Crystal & Symmetry & System & observed & Functional & Result \\
\hline
orthorhombic lead titanate & Imma & without spin polarization & PbTiO3 (macedonite, tetragonal, P4mm): density = 7.82 g/cm³ (natural mineral) & r2SCAN & mass density 8.25 g cm⁻³; cohesive energy 5.72 eV atom⁻¹ \\
Li3NiH & Pm-3m & - & - & r2SCAN & mass density 2.39 g cm⁻³; ΔE vs. competing phases 237 meV per atom; cohesive energy 2.29 eV atom⁻¹; D(E$_{F}$) 0.28 per eV per atom \\
monoclinic CoSbTe & P2$_{1}$/c & - & CoSbTe (marcasite type, Pnnm): density = 8.11 g/cm³ (298 K, X-ray density) & r2SCAN & mass density 8.16 g cm⁻³; ΔE vs. competing phases -20 meV per atom; cohesive energy 3.36 eV atom⁻¹; D(E$_{F}$) 0.21 per eV per atom \\
rhombohedral cesium dichloroiodide & R$\bar{3}$m & - & density = 3.86 g/cm³ & PBE & mass density 3.51 g cm⁻³; ΔE vs. competing phases -30 meV per atom; cohesive energy 2.38 eV atom⁻¹ \\